Relaxed structures from a DFT study of Ca on Ga's site next to Mg on Ga's site in Ga2O3 (C2/m)

They can include metastable forms and reference structures, such as a clean host or a free molecule. Learned potentials proposed many of the starting structures, and made any amorphous part.

A periodic cell (CaGa66MgO102, charge -2), relaxed in DD-r2SCAN (26.5% exact exchange):
170
Lattice="-3.3153 -4.5262 -11.2031 -1.3831 -12.0698 5.6015 -10.7797 6.0349 -5.6015" pbc="T T T"
Ga -13.392 1.505 -15.151
O -12.928 -4.535 -13.406
O -12.948 -1.506 -13.399
O -12.93 1.511 -13.391
Ga -10.095 -3.036 -12.862
Ga -10.102 -0.018 -12.859
O -9.096 -4.534 -12.585
O -9.121 -1.528 -12.565
Ga -13.288 -3.023 -12.254
Ga -13.288 -6.039 -12.248
Ga -13.302 0.003 -12.238
O -11.409 -6.048 -11.578
O -5.326 -4.52 -11.563
O -11.428 -3.019 -11.581
O -11.43 -0.01 -11.566
O -13.448 -7.548 -10.856
O -7.362 -6.026 -10.861
O -13.458 -4.531 -10.862
O -13.464 -1.517 -10.859
O -7.38 -3.029 -10.833
Ga -11.602 -10.583 -10.19
Ga -11.574 -7.55 -10.162
Ga -11.599 -4.514 -10.189
Ga -5.478 -3.011 -10.168
Ga -11.602 -1.5 -10.176
Ga -11.599 1.515 -10.162
Ga -5.499 -6.033 -10.14
O -9.719 -4.497 -9.909
O -9.711 -1.501 -9.852
O -9.673 -7.543 -9.773
O -3.596 -6.036 -9.845
O -9.717 1.5 -9.83
Ga -8.711 -9.102 -9.585
Ga -8.707 -5.987 -9.589
Ga -8.715 0.002 -9.56
Ga -8.722 -3.01 -9.549
O -11.979 -9.085 -9.058
O -11.974 -6.012 -9.061
O -11.95 -12.087 -9.018
O -5.825 -7.543 -8.991
O -5.776 -4.504 -9.029
O -11.951 -3.004 -9.029
O -5.822 -1.51 -9.011
O -11.956 0.006 -9.02
O -11.928 3.031 -9.007
O -8.129 -9.326 -7.917
O -8.109 -5.764 -7.93
O -8.273 -12.137 -7.779
O -8.286 -2.947 -7.798
O -8.268 0.019 -7.797
Ga -11.569 -9.091 -7.285
Ga -11.562 -5.999 -7.282
Ga -11.49 -2.999 -7.263
Ga -11.501 0.013 -7.259
Ga -5.388 -13.577 -7.246
Ga -5.404 -10.567 -7.247
Ga -5.359 -7.556 -7.212
Ga -5.414 -4.513 -7.246
Ga -5.391 -1.504 -7.246
Ga -11.482 3.024 -7.245
O -4.399 -12.074 -6.969
O -10.522 -10.57 -6.985
O -4.374 -9.083 -6.996
O -10.731 -7.548 -7.04
O -4.397 -6.014 -6.987
O -10.526 -4.514 -7.011
O -4.394 -3.006 -6.975
O -10.515 -1.487 -6.976
O -10.509 1.511 -6.965
O -10.493 4.526 -6.962
Ca -8.596 -7.535 -6.717
Ga -8.604 -13.605 -6.614
Ga -8.593 -10.604 -6.633
Ga -8.588 -4.488 -6.63
Ga -2.525 -3.02 -6.623
Ga -8.608 -1.483 -6.633
Ga -8.607 1.512 -6.637
O -6.708 -13.602 -5.951
O -6.708 -4.401 -5.978
O -6.715 -1.462 -5.965
O -6.717 1.515 -5.963
O -6.691 -10.639 -5.943
O -12.835 -9.078 -5.935
O -6.546 -7.631 -5.865
O -12.83 -6.002 -5.93
O -8.776 -2.942 -5.256
O -8.766 -12.125 -5.235
O -8.742 -9.255 -5.18
O -8.799 -5.834 -5.231
O -2.683 -4.52 -5.245
O -2.671 -1.499 -5.235
O -8.769 0.021 -5.249
O -8.766 3.009 -5.245
Ga -6.863 -12.071 -4.561
Ga -12.941 -7.539 -4.565
Mg -6.889 -6.026 -4.554
Ga -6.881 -3.031 -4.562
Ga -6.879 0 -4.578
Ga -6.893 3.013 -4.573
Ga -6.875 -9.039 -4.546
O -4.959 -15.083 -4.238
O -4.956 -12.089 -4.222
O -4.959 -9.078 -4.184
O -11.043 -7.543 -4.244
O -4.936 -6.023 -4.182
O -11.102 -4.504 -4.215
O -4.97 -2.999 -4.225
O -11.072 -1.51 -4.244
O -4.982 0.009 -4.232
O -11.071 1.51 -4.245
Ga -10.074 -9.072 -3.956
Ga -10.068 -6.003 -3.973
Ga -10.079 -3.018 -3.962
Ga -10.095 -0.002 -3.956
Ga -10.086 3.015 -3.954
Ga -3.967 -13.587 -3.939
Ga -3.98 -10.576 -3.937
Ga -4.013 -7.539 -3.949
Ga -4.003 -4.522 -3.939
Ga -3.994 -1.498 -3.945
O -7.178 -10.595 -3.393
O -7.313 -7.624 -3.362
O -7.25 -4.425 -3.364
O -7.215 -1.49 -3.423
O -7.232 1.503 -3.42
O -3.522 -13.58 -2.173
O -3.53 -10.571 -2.168
O -9.674 -9.063 -2.181
O -3.536 -7.549 -2.176
O -9.659 -6.029 -2.191
O -3.523 -4.507 -2.177
O -9.648 -3.012 -2.195
O -3.531 -1.504 -2.188
O -3.552 1.497 -2.179
Ga -6.78 -7.549 -1.661
Ga -6.764 -4.512 -1.656
Ga -6.768 -1.518 -1.666
Ga -6.757 -10.557 -1.64
O -5.79 -6.035 -1.361
O -11.869 -4.523 -1.358
O -5.778 -12.071 -1.345
O -5.779 -9.05 -1.324
O -5.772 -3.005 -1.315
Ga -9.978 -7.542 -1.059
Ga -3.899 -12.071 -1.014
Ga -3.893 -9.046 -1.03
Ga -3.897 -6.031 -1.049
Ga -9.967 -4.522 -1.049
Ga -3.88 -3.012 -1.031
Ga -3.884 -0.007 -1.031
O -2.027 -9.039 -0.352
O -8.115 -7.555 -0.362
O -2.03 -6.029 -0.358
O -8.095 -4.522 -0.36
O -2.014 -3.008 -0.34
O -10.152 -6.049 0.343
O -4.056 -4.524 0.346
O -4.069 -10.545 0.378
O -4.065 -7.534 0.376
Ga -2.187 -7.545 1.036
Ga -2.197 -10.554 1.052
Ga -2.195 -4.526 1.058
O -6.408 -6.068 1.316
O -6.387 -9.054 1.376
Ga -5.393 -10.551 1.664
Ga -5.396 -7.545 1.664
O -2.529 -12.074 2.199
O -2.545 -9.046 2.2
O -2.481 -6.049 2.181
Ga -2.069 -12.066 3.956

A periodic cell (CaGa66MgO102), relaxed in r2SCAN:
170
Lattice="-3.3555 -4.5596 -11.2827 -1.3864 -12.1589 5.6413 -10.8701 6.0794 -5.6413" pbc="T T T"
Ga -13.503 1.519 -15.262
O -13.028 -4.585 -13.478
O -13.052 -1.526 -13.492
O -13.02 1.535 -13.49
Ga -10.197 -3.06 -12.958
Ga -10.143 -0.016 -12.952
O -9.192 -4.575 -12.679
O -9.187 -1.562 -12.668
Ga -13.405 -6.097 -12.311
Ga -13.387 -3.053 -12.333
Ga -13.382 0.002 -12.336
O -11.514 0 -11.654
O -11.498 -6.113 -11.595
O -5.376 -4.571 -11.649
O -11.526 -3.049 -11.648
O -7.431 -6.083 -10.951
O -13.563 -7.595 -10.924
O -13.55 -4.595 -10.897
O -7.44 -3.068 -10.922
O -13.572 -1.53 -10.932
Ga -11.691 -1.515 -10.25
Ga -11.69 -10.631 -10.226
Ga -11.659 -7.635 -10.225
Ga -5.542 -6.082 -10.221
Ga -11.686 -4.565 -10.221
Ga -5.528 -3.038 -10.243
Ga -11.717 1.537 -10.234
O -9.797 -4.531 -9.964
O -3.62 -6.08 -9.928
O -9.79 -1.522 -9.922
O -9.794 1.514 -9.919
Ga -8.767 -9.202 -9.663
O -9.735 -7.611 -9.681
Ga -8.768 -6.024 -9.669
Ga -8.784 -3.033 -9.625
Ga -8.789 -0.014 -9.645
O -12.058 -12.166 -9.084
O -12.008 -9.112 -9.128
O -5.892 -7.6 -9.05
O -5.843 -4.548 -9.099
O -12.044 -3.039 -9.077
O -5.898 -1.528 -9.079
O -12.046 0.01 -9.089
O -11.98 -6.124 -9.008
O -11.995 3.067 -9.034
O -8.143 -9.432 -7.993
O -8.175 -5.79 -7.988
O -8.277 -12.271 -7.86
O -8.327 -2.961 -7.855
O -8.327 0.031 -7.865
Ga -5.436 -13.679 -7.296
Ga -5.445 -10.654 -7.312
Mg -11.727 -9.224 -7.262
Ga -5.352 -7.608 -7.284
Ga -5.439 -4.561 -7.317
Ga -11.573 -3.013 -7.306
Ga -5.464 -1.517 -7.304
Ga -11.583 0.013 -7.317
Ga -11.558 3.047 -7.262
Ga -11.71 -5.98 -7.226
O -10.553 4.564 -7.055
O -4.434 -12.169 -7.019
O -10.535 -10.69 -7.014
O -4.408 -9.159 -7.023
O -4.406 -6.057 -7.041
O -10.592 -4.551 -7.012
O -4.459 -3.03 -7.016
O -10.586 -1.499 -7.024
O -10.581 1.52 -7.013
Ca -8.6 -7.618 -6.887
Ga -8.662 -13.73 -6.679
Ga -8.656 -10.733 -6.725
Ga -8.632 -4.496 -6.712
Ga -2.579 -3.049 -6.682
Ga -8.677 -1.478 -6.69
Ga -8.681 1.535 -6.705
O -10.844 -7.555 -6.332
O -6.759 -13.715 -5.99
O -6.737 -10.704 -5.986
O -13.014 -6.046 -5.956
O -6.736 -4.511 -5.997
O -6.787 -1.495 -5.994
O -6.807 1.547 -6.023
O -13.049 -9.101 -5.888
O -6.589 -7.607 -5.916
O -8.818 -12.222 -5.277
O -8.759 -9.272 -5.276
O -8.758 -5.929 -5.28
O -2.738 -4.581 -5.277
O -8.836 -3.007 -5.292
O -2.823 -1.476 -5.263
O -8.847 0.011 -5.286
O -8.842 3.045 -5.315
O -11.037 -7.566 -4.849
Ga -6.93 -12.166 -4.59
Ga -6.905 -9.129 -4.613
Ga -13.274 -7.625 -4.605
Ga -6.906 -6.088 -4.612
Ga -6.958 -3.044 -4.6
Ga -6.981 0.006 -4.593
Ga -6.956 3.047 -4.605
O -5.001 -15.199 -4.268
O -11.167 -4.542 -4.291
O -11.156 -1.513 -4.281
O -5.088 0.026 -4.258
O -11.15 1.526 -4.266
O -5.016 -12.177 -4.244
O -5.005 -9.139 -4.234
O -5.018 -6.082 -4.233
O -5.063 -3.046 -4.238
Ga -4.012 -13.686 -3.96
Ga -4.03 -10.657 -3.964
Ga -10.063 -9.227 -4.045
Ga -4.029 -7.606 -3.979
Ga -10.052 -5.959 -4.03
Ga -4.052 -4.557 -3.97
Ga -10.167 -3.017 -3.984
Ga -4.139 -1.503 -3.95
Ga -10.174 0.004 -3.963
Ga -10.152 3.039 -3.981
O -7.279 -10.645 -3.432
O -7.322 -7.605 -3.442
O -7.284 -4.56 -3.436
O -7.304 -1.527 -3.427
O -7.335 1.526 -3.445
O -9.773 -9.078 -2.268
O -9.756 -6.102 -2.258
O -3.575 -13.669 -2.175
O -3.562 -10.645 -2.187
O -3.55 -7.603 -2.205
O -3.551 -4.546 -2.21
O -9.694 -3.045 -2.213
O -3.57 -1.527 -2.214
O -3.554 1.479 -2.211
Ga -6.842 -10.619 -1.664
Ga -6.825 -7.591 -1.677
Ga -6.805 -4.563 -1.678
Ga -6.837 -1.532 -1.655
O -5.872 -12.147 -1.367
O -5.833 -9.11 -1.372
O -5.812 -6.082 -1.402
O -11.949 -4.557 -1.385
O -5.838 -3.04 -1.308
Ga -3.908 -6.079 -1.059
Ga -3.999 -12.141 -1.038
Ga -3.928 -9.109 -1.041
Ga -10.049 -7.591 -1.048
Ga -10.045 -4.554 -1.048
Ga -3.911 -3.043 -1.046
Ga -3.918 -0.017 -1.045
O -2.037 -9.123 -0.357
O -8.18 -7.603 -0.392
O -2.033 -6.076 -0.367
O -8.155 -4.565 -0.403
O -2.025 -3.034 -0.334
O -10.217 -6.079 0.328
O -4.075 -4.56 0.33
O -4.121 -10.62 0.383
O -4.083 -7.601 0.361
Ga -2.195 -7.605 1.037
Ga -2.228 -10.631 1.066
Ga -2.198 -4.562 1.063
O -6.431 -6.133 1.292
O -6.445 -9.122 1.368
Ga -5.459 -10.632 1.675
Ga -5.423 -7.621 1.667
O -2.463 -12.198 2.201
O -2.539 -9.125 2.211
O -2.486 -6.099 2.186
Ga -2.068 -12.156 3.995

A periodic cell (CaGa66MgO102, charge -2), relaxed in r2SCAN:
170
Lattice="-3.3555 -4.5596 -11.2827 -1.3864 -12.1589 5.6413 -10.8701 6.0794 -5.6413" pbc="T T T"
Ga -13.515 1.517 -15.256
O -13.037 -4.569 -13.5
O -13.057 -1.518 -13.493
O -13.039 1.523 -13.486
Ga -10.19 -3.056 -12.956
Ga -10.197 -0.016 -12.953
O -9.182 -4.566 -12.677
O -9.208 -1.537 -12.657
Ga -13.406 -6.084 -12.337
Ga -13.408 -3.045 -12.342
Ga -13.422 0.003 -12.326
O -11.511 -6.092 -11.658
O -11.53 -3.042 -11.661
O -5.382 -4.553 -11.642
O -11.532 -0.009 -11.646
O -13.566 -7.603 -10.936
O -7.433 -6.07 -10.939
O -13.577 -4.564 -10.942
O -7.451 -3.05 -10.912
O -13.583 -1.528 -10.939
Ga -11.704 -10.66 -10.263
Ga -11.701 -4.548 -10.26
Ga -11.674 -7.606 -10.235
Ga -5.554 -6.077 -10.21
Ga -5.532 -3.032 -10.239
Ga -11.705 -1.512 -10.248
Ga -11.702 1.526 -10.234
O -9.807 -4.53 -9.977
O -3.636 -6.08 -9.914
O -9.799 -1.512 -9.92
O -9.805 1.512 -9.899
O -9.759 -7.599 -9.836
Ga -8.786 -6.03 -9.652
Ga -8.79 -9.171 -9.648
Ga -8.802 -3.032 -9.615
Ga -8.796 0.002 -9.626
O -12.063 -12.176 -9.083
O -12.091 -9.151 -9.123
O -5.891 -7.599 -9.054
O -12.086 -6.057 -9.125
O -5.84 -4.536 -9.094
O -12.064 -3.027 -9.093
O -5.888 -1.521 -9.075
O -12.069 0.006 -9.085
O -12.042 3.053 -9.071
O -8.192 -9.39 -7.971
O -8.173 -5.811 -7.983
O -8.351 -2.972 -7.852
O -8.333 0.018 -7.852
O -8.338 -12.225 -7.834
Ga -5.438 -13.678 -7.3
Ga -5.455 -10.645 -7.3
Ga -11.667 -9.155 -7.339
Ga -5.412 -7.613 -7.262
Ga -11.66 -6.046 -7.336
Ga -5.467 -4.546 -7.298
Ga -11.588 -3.024 -7.317
Ga -5.441 -1.515 -7.299
Ga -11.599 0.011 -7.313
Ga -11.58 3.045 -7.299
O -10.818 -7.604 -7.087
O -10.616 -4.549 -7.062
O -4.443 -12.163 -7.02
O -10.612 -10.645 -7.037
O -4.418 -9.15 -7.047
O -4.441 -6.059 -7.039
O -4.438 -3.029 -7.025
O -10.604 -1.5 -7.029
O -10.599 1.521 -7.017
O -10.583 4.559 -7.015
Ca -8.67 -7.591 -6.77
Ga -8.679 -13.704 -6.663
Ga -8.668 -10.68 -6.682
Ga -8.664 -4.523 -6.678
Ga -2.553 -3.042 -6.671
Ga -8.683 -1.495 -6.682
Ga -8.683 1.523 -6.687
O -6.767 -13.701 -5.99
O -6.751 -10.712 -5.983
O -12.941 -9.144 -5.975
O -12.936 -6.047 -5.969
O -6.768 -4.442 -6.017
O -6.774 -1.477 -6.004
O -6.776 1.525 -6.003
O -6.608 -7.68 -5.905
O -8.84 -12.211 -5.275
O -8.871 -5.884 -5.27
O -2.711 -4.554 -5.285
O -8.85 -2.968 -5.295
O -2.7 -1.51 -5.274
O -8.844 0.019 -5.289
O -8.841 3.031 -5.285
O -8.817 -9.316 -5.22
Ga -6.922 -12.159 -4.591
Ga -6.934 -9.104 -4.578
Ga -13.047 -7.595 -4.595
Mg -6.948 -6.071 -4.588
Ga -6.94 -3.054 -4.592
Ga -6.938 0 -4.609
Ga -6.952 3.035 -4.605
O -5.003 -15.193 -4.266
O -11.135 -7.598 -4.271
O -5.014 -3.023 -4.252
O -11.163 -1.521 -4.272
O -5.026 0.007 -4.26
O -11.161 1.521 -4.274
O -5 -12.176 -4.25
O -5.003 -9.143 -4.213
O -4.982 -6.067 -4.211
O -11.193 -4.538 -4.243
Ga -4.002 -13.686 -3.965
Ga -4.017 -10.652 -3.962
Ga -10.156 -9.139 -3.984
Ga -4.049 -7.592 -3.974
Ga -10.15 -6.047 -4.003
Ga -4.038 -4.558 -3.964
Ga -10.163 -3.04 -3.989
Ga -4.03 -1.51 -3.97
Ga -10.178 -0.002 -3.982
Ga -10.169 3.038 -3.98
O -7.247 -10.671 -3.418
O -7.379 -7.675 -3.39
O -7.316 -4.463 -3.391
O -7.284 -1.502 -3.447
O -7.301 1.514 -3.445
O -3.544 -13.68 -2.187
O -3.551 -10.648 -2.183
O -9.742 -9.13 -2.197
O -3.558 -7.604 -2.191
O -9.727 -6.074 -2.208
O -3.544 -4.54 -2.192
O -9.716 -3.035 -2.211
O -3.553 -1.515 -2.202
O -3.573 1.509 -2.194
Ga -6.811 -10.634 -1.654
Ga -6.835 -7.605 -1.678
Ga -6.818 -4.543 -1.672
Ga -6.822 -1.528 -1.68
O -5.824 -12.16 -1.356
O -5.837 -6.079 -1.372
O -11.962 -4.557 -1.37
O -5.826 -9.117 -1.335
O -5.819 -3.026 -1.324
Ga -10.057 -7.598 -1.068
Ga -3.93 -6.075 -1.056
Ga -10.045 -4.557 -1.058
Ga -3.93 -12.16 -1.022
Ga -3.926 -9.112 -1.038
Ga -3.912 -3.034 -1.039
Ga -3.915 -0.007 -1.039
O -2.043 -9.106 -0.352
O -8.178 -7.611 -0.364
O -2.046 -6.074 -0.357
O -8.157 -4.555 -0.361
O -2.03 -3.031 -0.34
O -10.23 -6.093 0.342
O -4.087 -4.557 0.347
O -4.101 -10.623 0.378
O -4.097 -7.59 0.377
Ga -2.202 -7.601 1.044
Ga -2.212 -10.631 1.061
Ga -2.21 -4.558 1.067
O -6.455 -6.113 1.329
O -6.435 -9.122 1.388
Ga -5.433 -10.63 1.678
Ga -5.436 -7.602 1.678
O -2.555 -12.162 2.214
O -2.57 -9.113 2.216
O -2.505 -6.094 2.197
Ga -2.08 -12.155 3.981

A periodic cell (CaGa66MgO102), relaxed in HSEsol:
170
Lattice="-3.3306 -4.5281 -11.1936 -1.3762 -12.0749 5.5968 -10.7897 6.0374 -5.5968" pbc="T T T"
Ga -13.403 1.508 -15.142
O -12.934 -4.553 -13.372
O -12.957 -1.516 -13.385
O -12.925 1.524 -13.383
Ga -10.121 -3.039 -12.854
Ga -10.068 -0.016 -12.848
O -9.122 -4.543 -12.578
O -9.118 -1.551 -12.566
Ga -13.305 -6.054 -12.214
Ga -13.286 -3.032 -12.235
Ga -13.281 0.003 -12.237
O -5.338 -4.538 -11.557
O -11.441 -3.028 -11.555
O -11.429 0 -11.561
O -11.414 -6.071 -11.505
O -7.374 -6.042 -10.866
O -13.462 -7.542 -10.838
O -13.448 -4.564 -10.811
O -7.385 -3.047 -10.836
O -13.47 -1.52 -10.846
Ga -5.489 -3.017 -10.163
Ga -11.605 -1.506 -10.17
Ga -11.63 1.526 -10.154
Ga -11.604 -10.559 -10.147
Ga -11.572 -7.582 -10.148
Ga -5.503 -6.04 -10.141
Ga -11.6 -4.535 -10.14
O -9.724 -4.501 -9.889
O -3.595 -6.037 -9.849
O -9.718 -1.512 -9.846
O -9.722 1.504 -9.844
Ga -8.704 -9.137 -9.591
O -9.663 -7.559 -9.619
Ga -8.705 -5.985 -9.596
Ga -8.72 -3.013 -9.551
Ga -8.725 -0.014 -9.57
O -11.917 -9.05 -9.059
O -11.965 -12.082 -9.012
O -5.844 -7.547 -8.98
O -5.799 -4.517 -9.027
O -11.951 -3.019 -9.005
O -5.852 -1.518 -9.008
O -11.953 0.009 -9.017
O -11.899 3.046 -8.963
O -11.883 -6.083 -8.936
O -8.086 -9.363 -7.931
O -8.12 -5.755 -7.925
O -8.218 -12.185 -7.798
O -8.27 -2.942 -7.793
O -8.269 0.032 -7.803
Ga -5.404 -10.579 -7.253
Ga -5.398 -4.53 -7.258
Ga -11.496 0.012 -7.257
Ga -5.395 -13.583 -7.237
Mg -11.638 -9.16 -7.206
Ga -5.311 -7.555 -7.226
Ga -11.619 -5.943 -7.165
Ga -11.485 -2.994 -7.246
Ga -5.423 -1.507 -7.245
Ga -11.471 3.026 -7.202
O -4.4 -12.083 -6.961
O -10.455 -10.617 -6.956
O -4.374 -9.095 -6.965
O -4.372 -6.015 -6.982
O -10.514 -4.522 -6.953
O -4.424 -3.009 -6.959
O -10.507 -1.49 -6.966
O -10.502 1.509 -6.954
O -10.477 4.533 -6.99
Ca -8.534 -7.566 -6.825
Ga -8.589 -10.657 -6.671
Ga -8.568 -4.466 -6.659
Ga -8.617 1.526 -6.651
Ga -8.597 -13.634 -6.625
Ga -2.558 -3.028 -6.629
Ga -8.613 -1.468 -6.636
O -10.762 -7.5 -6.259
O -6.758 1.537 -5.975
O -6.711 -13.62 -5.943
O -6.688 -10.629 -5.939
O -6.539 -7.554 -5.867
O -12.917 -6.009 -5.907
O -6.688 -4.48 -5.95
O -6.739 -1.485 -5.947
O -12.951 -9.034 -5.84
O -8.771 -2.986 -5.25
O -8.776 3.024 -5.272
O -8.752 -12.138 -5.236
O -8.694 -9.208 -5.234
O -8.693 -5.887 -5.238
O -2.715 -4.548 -5.235
O -2.803 -1.466 -5.222
O -8.782 0.011 -5.245
O -10.947 -7.511 -4.824
Ga -6.879 -12.082 -4.555
Ga -6.854 -9.066 -4.577
Ga -13.178 -7.571 -4.568
Ga -6.856 -6.046 -4.576
Ga -6.909 -3.023 -4.565
Ga -6.932 0.006 -4.558
Ga -6.906 3.026 -4.569
O -11.086 -4.51 -4.259
O -4.966 -15.095 -4.235
O -4.98 -12.093 -4.212
O -4.969 -9.076 -4.201
O -4.981 -6.04 -4.201
O -5.027 -3.026 -4.208
O -11.075 -1.502 -4.249
O -5.052 0.027 -4.227
O -11.07 1.516 -4.233
Ga -9.994 -9.16 -4.015
Ga -9.982 -5.919 -4
Ga -10.094 -2.996 -3.955
Ga -10.079 3.019 -3.951
Ga -3.984 -13.592 -3.931
Ga -4.001 -10.584 -3.934
Ga -4 -7.554 -3.949
Ga -4.023 -4.525 -3.941
Ga -4.112 -1.493 -3.921
Ga -10.1 0.004 -3.934
O -7.223 -10.571 -3.406
O -7.266 -7.553 -3.414
O -7.229 -4.529 -3.41
O -7.247 -1.516 -3.402
O -7.277 1.516 -3.418
O -9.709 -9.014 -2.251
O -3.551 -13.574 -2.158
O -3.536 -10.573 -2.169
O -3.526 -7.551 -2.188
O -9.692 -6.06 -2.24
O -3.526 -4.515 -2.193
O -9.626 -3.024 -2.196
O -3.546 -1.516 -2.197
O -3.531 1.47 -2.193
Ga -6.773 -7.539 -1.662
Ga -6.753 -4.532 -1.664
Ga -6.791 -10.546 -1.649
Ga -6.786 -1.522 -1.641
O -5.829 -12.064 -1.354
O -5.789 -9.048 -1.36
O -5.767 -6.04 -1.39
O -11.86 -4.524 -1.37
O -5.793 -3.019 -1.3
Ga -3.877 -6.037 -1.051
Ga -3.969 -12.058 -1.029
Ga -3.898 -9.047 -1.032
Ga -9.975 -7.538 -1.037
Ga -9.97 -4.523 -1.039
Ga -3.881 -3.022 -1.038
Ga -3.888 -0.017 -1.036
O -2.022 -9.061 -0.353
O -8.12 -7.551 -0.388
O -2.019 -6.034 -0.364
O -8.096 -4.533 -0.401
O -2.012 -3.013 -0.332
O -10.14 -6.037 0.325
O -4.044 -4.528 0.326
O -4.088 -10.548 0.38
O -4.052 -7.55 0.357
Ga -2.181 -7.552 1.028
Ga -2.212 -10.557 1.057
Ga -2.184 -4.53 1.054
O -6.383 -6.09 1.278
O -6.398 -9.059 1.355
Ga -5.42 -10.558 1.66
Ga -5.383 -7.568 1.652
O -2.438 -12.114 2.184
O -2.517 -9.061 2.193
O -2.467 -6.055 2.169
Ga -2.051 -12.071 3.967

A periodic cell (CaGa66MgO102, charge -1, net moment 1 μB), relaxed in HSEsol:
170
Lattice="-3.3306 -4.5281 -11.1936 -1.3762 -12.0749 5.5968 -10.7897 6.0374 -5.5968" pbc="T T T"
Ga -13.422 1.505 -15.134
O -12.924 -4.547 -13.395
O -12.962 -1.51 -13.383
O -12.953 1.51 -13.376
Ga -10.113 -3.031 -12.846
Ga -10.116 -0.013 -12.838
O -9.122 -4.538 -12.578
O -9.138 -1.525 -12.55
Ga -13.292 -6.049 -12.242
Ga -13.301 -3.031 -12.243
Ga -13.318 -0.002 -12.227
O -11.422 -6.06 -11.566
O -11.444 -3.018 -11.562
O -5.347 -4.527 -11.55
O -11.447 -0.007 -11.547
O -13.464 -7.554 -10.854
O -7.381 -6.034 -10.85
O -13.469 -4.537 -10.859
O -7.398 -3.034 -10.827
O -13.484 -1.512 -10.848
Ga -11.612 -4.511 -10.179
Ga -5.496 -3.018 -10.168
Ga -11.619 -1.498 -10.161
Ga -11.609 1.516 -10.151
Ga -11.625 -10.59 -10.15
Ga -11.595 -7.543 -10.127
Ga -5.511 -6.038 -10.133
O -9.732 -4.502 -9.89
O -9.686 -7.548 -9.775
O -3.61 -6.041 -9.837
O -9.726 -1.5 -9.835
O -9.73 1.504 -9.82
Ga -8.715 -9.101 -9.553
Ga -8.719 -5.991 -9.566
Ga -8.727 0.004 -9.559
Ga -8.737 -3.01 -9.539
O -11.972 -12.09 -9
O -12.005 -9.082 -9.037
O -5.844 -7.55 -8.99
O -12 -6.007 -9.049
O -5.8 -4.51 -9.02
O -11.97 -3.005 -9.018
O -5.844 -1.515 -9.017
O -11.979 0.01 -9.009
O -11.949 3.031 -8.995
O -8.133 -9.307 -7.888
O -8.122 -5.776 -7.897
O -8.281 -12.135 -7.777
O -8.296 -2.949 -7.781
O -8.272 0.027 -7.794
Ga -11.574 -9.086 -7.266
Ga -11.583 -5.998 -7.271
Ga -11.507 -3.002 -7.255
Ga -5.381 -1.502 -7.268
Ga -11.507 0.018 -7.252
Ga -5.402 -13.585 -7.244
Ga -5.403 -10.583 -7.243
Ga -5.36 -7.574 -7.22
Ga -5.417 -4.522 -7.244
Ga -11.48 3.03 -7.239
O -4.391 -12.093 -6.979
O -10.529 -10.568 -6.978
O -4.374 -9.097 -6.995
O -10.732 -7.54 -7.033
O -4.412 -6.025 -6.968
O -10.538 -4.517 -6.985
O -10.529 -1.489 -6.962
O -10.511 1.514 -6.957
O -10.492 4.537 -6.964
O -4.411 -3.01 -6.95
Ca -8.614 -7.535 -6.681
Ga -8.613 -13.609 -6.616
Ga -8.6 -10.608 -6.626
Ga -8.609 -4.483 -6.624
Ga -2.531 -3.022 -6.619
Ga -8.634 -1.465 -6.648
Ga -8.613 1.523 -6.634
O -6.71 -4.404 -5.954
O -6.718 -1.453 -5.985
O -6.726 1.517 -5.954
O -6.719 -13.61 -5.949
O -6.693 -10.645 -5.938
O -12.847 -9.076 -5.923
O -6.551 -7.649 -5.873
O -12.85 -6.012 -5.918
O -8.771 -12.128 -5.239
O -8.745 -9.259 -5.172
O -8.772 -5.792 -5.16
O -2.686 -4.52 -5.243
O -8.768 -2.952 -5.234
O -2.693 -1.511 -5.227
O -8.773 0.015 -5.25
O -8.769 3.016 -5.241
Ga -6.862 -2.933 -4.686
Ga -6.869 -12.08 -4.565
Ga -12.96 -7.546 -4.557
Mg -6.857 -6.097 -4.614
Ga -6.891 0.027 -4.571
Ga -6.901 3.021 -4.564
Ga -6.876 -9.064 -4.545
O -4.971 -15.091 -4.236
O -4.962 -12.093 -4.225
O -4.963 -9.082 -4.182
O -11.051 -7.549 -4.245
O -4.95 -6.012 -4.156
O -11.122 -4.506 -4.211
O -5.006 -3.026 -4.189
O -11.083 -1.507 -4.238
O -4.997 0.004 -4.231
O -11.073 1.509 -4.241
Ga -10.103 -6.009 -3.957
Ga -10.109 -3.016 -3.962
Ga -10.098 -0.001 -3.95
Ga -3.978 -13.593 -3.938
Ga -3.982 -10.582 -3.934
Ga -10.077 -9.078 -3.947
Ga -4.019 -7.542 -3.94
Ga -3.978 -4.528 -3.928
Ga -4.013 -1.504 -3.935
Ga -10.091 3.016 -3.948
O -7.189 -10.607 -3.392
O -7.31 -7.627 -3.373
O -7.216 -1.5 -3.443
O -7.249 1.512 -3.412
O -7.161 -4.442 -3.327
O -3.529 -13.587 -2.171
O -3.524 -10.577 -2.166
O -9.661 -9.056 -2.175
O -3.53 -7.553 -2.173
O -9.621 -6.014 -2.189
O -3.518 -4.51 -2.166
O -9.593 -3.041 -2.209
O -3.539 -1.509 -2.183
O -3.555 1.494 -2.177
Ga -6.793 -7.57 -1.667
Ga -6.781 -1.513 -1.678
Ga -6.76 -10.564 -1.64
Ga -6.724 -4.529 -1.491
O -5.782 -6.056 -1.371
O -11.873 -4.527 -1.366
O -5.779 -12.076 -1.344
O -5.783 -9.058 -1.324
O -5.771 -3.005 -1.339
Ga -9.973 -7.539 -1.051
Ga -3.903 -12.076 -1.014
Ga -3.896 -9.054 -1.031
Ga -3.879 -6.041 -1.04
Ga -9.988 -4.526 -1.032
Ga -3.864 -3.011 -1.022
Ga -3.894 -0.007 -1.028
O -8.114 -7.55 -0.354
O -2.025 -6.029 -0.35
O -2.031 -9.044 -0.346
O -8.11 -4.524 -0.329
O -2.007 -3.009 -0.338
O -10.153 -6.047 0.344
O -4.061 -4.525 0.341
O -4.076 -10.552 0.373
O -4.066 -7.535 0.369
Ga -2.192 -7.55 1.038
Ga -2.211 -10.56 1.053
Ga -2.188 -4.531 1.057
O -6.405 -6.057 1.308
O -6.39 -9.056 1.375
Ga -5.399 -10.557 1.663
Ga -5.399 -7.545 1.659
O -2.536 -12.082 2.196
O -2.555 -9.051 2.196
O -2.489 -6.053 2.18
Ga -2.071 -12.073 3.952
